DFT results

* amorphous In-Ga oxide (In:Ga = 2:1), O atom (bonded to 3 In and 1 Ga; to 2 In and 1 Ga without the defect; 3.21 Å from the defect) at an O vacancy (charge 0; the missing O was bonded to 2 In and 1 Ga; nearest metals Ga at 1.7 Å, In at 1.9 Å, In at 2.4 Å, In at 3.0 Å and Ga at 3.1 Å): r²SCAN (remark: not checked against measurements; a learned potential made the glass; with the core hole its sign may differ) O 1s XPS binding energy shift (initial-state approximation) referenced to the mean of all O sites in the defect-free film -0.39 eV, initial-state oxygen 1s core-electron binding energy minus that of the same atom without the defect 0.03 eV
* 4H-silicon carbide, B_Si-S_C associate, global-minimum configuration found for each charge state: r²SCAN (remark: not checked against measurements) relaxation volume ΔV_rel of the 0 charge state 3.3 Å3, slope of the defect formation energy versus biaxial strain in the (001) plane (tensile positive) for charge state 0 -60 meV/%, dE_f/dε for uniaxial stress ∥ [100] (ε > 0 in tension, q = 0, min. over orientations) -28 meV/%, dE_f/dε for uniaxial stress ∥ [100] (ε > 0 in tension, q = 0, max. over orientations) -17 meV/%
* MgZnO2 (Pmc21) with Sb on 3.12% of the Zn sites (6.6×10²⁰ cm⁻³), ordered alloy, periodic array of neutral dopants, at the undoped r2SCAN lattice, site symmetry m, no spin-orbit coupling: TASK on r2SCAN geometries (remark: not checked against measurements; another form is close in energy, and other methods may prefer it) Ω_cell × rms electron–dopant matrix element Mkk′ for k and k′ 0.56 Å⁻¹ apart at 0.78 eV from the band edge 180 eV Å³
* niobium disilicide (NbSi₂) (P6₂22), vacancy-mediated magnesium diffusion, substituting for Si, as a complex with a vacant Si site: r²SCAN (remark: not checked against measurements) solute–vacancy binding enthalpy at 0 K (positive when the pair is bound) 0.16 eV
* a Ge dangling bond (backed by three Ge) near the interface of GeO2 on Ge(111), 1.0 Å into the Ge from interface 1, total charge 0, reaction: Ge• + H2 → Ge-H + H: r2SCAN+rVV10 (remark: one path at one site in one model; the released atom ends up bonded, not free; may include a change elsewhere in the stack; the reactants have a lower arrangement; not checked against measurements) EIS relative to neutral DB + H₂(g) 0.34 eV
* adsorbed AlH₂(acac) on the platinum (111) surface, acac: acetylacetonate: optB88-vdW//rev-vdW-DF2 (remark: the same calculation in rev-vdW-DF2 missed its lab check) surface binding energy of the adsorbate, Eb (negative if bound) -0.35 eV, formation energy relative to Al(s), CH₄(g), H₂O(g) and H₂(g) 3.54 eV
* wurtzite gallium nitride (P6₃mc), B_Ga-Gaᵢ associate, charge 0, spin 1/2, about Cs symmetry, nucleus: B with 1 N at 1.32 Å and 2 Ga at 2.00 to 2.02 Å, part of the defect, 1.32 Å from the atom with the most spin: HSE ¹¹B nuclear quadrupole coupling eQV_zz/h 4.63 MHz, quadrupolar asymmetry parameter ηQ 0.70, spin density integrated over the atom's Voronoi cell 0.211 electrons, integrated p spin density inside the atomic PAW sphere 0.106 electrons
* amorphous gallium zinc oxide with an atomic Ga:Zn ratio of 1:2, O atom (bonded to 4 Zn; 3.62 Å from the defect) at interstitial H (charge -1; as H on metal; nearest metals Ga at 1.7 Å, Zn at 1.7 Å, Ga at 2.6 Å, Zn at 2.9 Å and Zn at 3.3 Å): r²SCAN (remark: such values missed their lab check; a learned potential made the glass; usually not the lowest form at this charge) C_Q(¹⁷O) -2.46 MHz, ηQ 0.82